* BaCa3Br8 in No. 166: r2SCAN+rVV10 electrons per atom (filled shells, Ba 5p) 6.0, band centre from the valence band top (filled shells, Ba 5p) -11.09 eV, electrons per atom (filled shells, Br 4p) 5.7, band centre from the valence band top (filled shells, Br 4p) -1.29 eV
* Pt2PdSi in No. 63: r2SCAN electrons per atom (filled shells, Pt 5d) 9.0, band centre from the Fermi level (filled shells, Pt 5d) -3.73 eV, electrons per atom (filled shells, Pd 4d) 9.3, band centre from the Fermi level (filled shells, Pd 4d) -2.81 eV, electrons per atom (filled shells, Si 3p) 2.7, band centre from the Fermi level (filled shells, Si 3p) -5.39 eV
* RbAgTcCl6 in No. 163: r2SCAN+rVV10 electrons per atom (filled shells, Rb 4p) 6.0, band centre from the valence band top (filled shells, Rb 4p) -9.57 eV, electrons per atom (filled shells, Ag 4d) 9.9, band centre from the valence band top (filled shells, Ag 4d) -1.44 eV, electrons per atom (filled shells, Tc 4d) 5.1, band centre from the valence band top (filled shells, Tc 4d) -3.31 eV
* Sr2PtGe2 in No. 12: r2SCAN electrons per atom (filled shells, Pt 5d) 9.1, band centre from the Fermi level (filled shells, Pt 5d) -3.43 eV, electrons per atom (filled shells, Ge 4s) 1.6, band centre from the Fermi level (filled shells, Ge 4s) -8.29 eV, electrons per atom (filled shells, Ge 4p) 3.4, band centre from the Fermi level (filled shells, Ge 4p) -2.25 eV
* Ti4RuIr3 in No. 69: r2SCAN electrons per atom (filled shells, Ti 3d) 2.8, band centre from the Fermi level (filled shells, Ti 3d) -3.05 eV, electrons per atom (filled shells, Ru 4d) 7.4, band centre from the Fermi level (filled shells, Ru 4d) -3.06 eV, electrons per atom (filled shells, Ir 5d) 8.0, band centre from the Fermi level (filled shells, Ir 5d) -3.89 eV
* KPbAsCl6 in P312: r2SCAN+rVV10 electrons per atom (filled shells, K 3p) 6.0, band centre from the valence band top (filled shells, K 3p) -11.87 eV, electrons per atom (filled shells, Pb 6s) 2.0, band centre from the valence band top (filled shells, Pb 6s) -5.83 eV, electrons per atom (filled shells, Pb 6p) 1.2, electrons per atom (filled shells, As 4s) 2.0
* C-type iron(III) metaphosphate: r2SCAN+U electrons per atom (filled shells, Fe 3d) 5.5, band centre from the valence band top (filled shells, Fe 3d) -5.63 eV, electrons per atom (filled shells, P 3p) 1.1, band centre from the valence band top (filled shells, P 3p) -5.93 eV, electrons per atom (filled shells, O 2p) 5.1, band centre from the valence band top (filled shells, O 2p) -3.05 eV
* Zr3Ni4Bi2Sb2 in No. 121: r2SCAN electrons per atom (filled shells, Bi 6p) 3.6, band centre from the valence band top (filled shells, Bi 6p) -3.11 eV, electrons per atom (filled shells, Sb 5s) 1.6, band centre from the valence band top (filled shells, Sb 5s) -9.59 eV, electrons per atom (filled shells, Sb 5p) 3.8, band centre from the valence band top (filled shells, Sb 5p) -2.83 eV